Simulation summary

Formula & Space group & Case & Theory & Theoretical widest band gap in the vicinity of the Fermi level [eV] & Theoretical HOMO-LUMO gap [eV] \\
\hline
W2SSeTe2 & #156 & neutral hydrogen interstitial, 24-atom supercell & r²SCAN+rVV10 & 0.515 & 0.000 \\